Simulation summary

Task: estimate the HISS result for a dangling bond on a twofold-coordinated N atom (two Si neighbors) close to the SiO<sub>2</sub>/Si<sub>3</sub>N<sub>4</sub> interface (6.0 Å into the amorphous Si3N4 from interface 2) (remark: one site in one model; the same calculation in HSE06 missed its lab check).
Answer: thermodynamic transition level ε(0/-1) relative to the valence band maximum of amorphous Si<sub>3</sub>N<sub>4</sub> 1.91 eV